When the (11-20) surface of CuCo [P-6m2, No. 187] (7.4 Å thick layer) is calculated with PBEsol, the magnetic moment is 0.8 μB/atom.
When Zn₂SeTe [P3m1, No. 156] is calculated with PBEsol, the volume is 25 Å³/atom.
When Si₃As₃N [P6₃/m, No. 176] is calculated with PBEsol, the volume is 20 Å³/atom.
When NbHfC₂ [Pmmn, No. 59] is calculated with SevenNet-l3i5 (machine-learned potential) (remark: without LO-TO splitting), the highest zone-center phonon is 650 cm-1.
When the (001) surface of InCuAu [Cmcm, No. 63] (9.1 Å thick layer) is calculated with SevenNet-l3i5 (machine-learned potential), the surface energy is 0.7 J/m2.
When the (110) surface of NaAlAsI [Fmmm] (14.7 Å film) is calculated with PBE, the surface energy is 0.2 J/m2.
When SrBaSi₁₂ [Amm2, No. 38] is calculated with PET-MAD-S 1.6 (machine-learned potential), the transverse speed of sound in a polycrystal is 3.742 km/s and the elastic Debye temperature is 457.7 K.
When Cl substituting for C (site 3 of 3) in Hf6C5 [C2/m] (6.67% Cl) is calculated with PBE, the density of states within about 0.4 eV of the Fermi level is 0.283 states/eV per atom.
When a (001)-oriented film of cobalt (~10 Å thick, outermost Co replaced by Ir) is calculated with rVV10 (remark: doubtful), the magnetic moment is 1.0 μB/atom.
When the (100) surface of Nb₃Ta₂N₅ [C2, No. 5] (5.2 Å thick layer) is calculated with PBE, the mean distance to the nearest neighbour is 2.077 Å, the distance between the film's outermost nuclei is 4.121 Å and the shortest distance between two atoms is 1.984 Å.
When Co₄MgCaO₈ [Amm2, No. 38] is calculated with r²SCAN+rVV10, the volume is 9 Å³/atom.
We ran PBE on Ta replacing Sn (site 2 of 3) in SnSiC₂ [P3m1, No. 156] (1/9 substitution) and found that its lattice constant a is 3.334 Å, its lattice constant c is 16.54 Å, its mean distance from the doped site to its 4 nearest neighbours is 2.066 Å and its change in volume per atom is -0.698 %.
We ran AM05 on N substituting for S in LaSO [Cmce] (12.5% N) and found that its largest spin moment on one atom is 0.433 μB.
When a 2D slab of Pt₄SeS₇ [P3m1, No. 156] (thickness of 2 layers) is calculated with PBE+D3(BJ) (remark: doubtful), the electron affinity is 4.9 eV.
When the (100) surface of HgCdS₂ [Pmn2₁, No. 31] (12.7 Å thick layer) is calculated with PBE+D3(BJ), the ionization potential is 5.7 eV.
When Cd replacing In (site 1 of 2) in γ-indium monoselenide (1/14 substitution) is calculated with r²SCAN+D3(BJ), the lattice constant a is 4.047 Å, the lattice constant c is 24.81 Å, the mean distance from the doped site to its 4 nearest neighbours is 2.683 Å and the change in volume per atom is -0.778 %.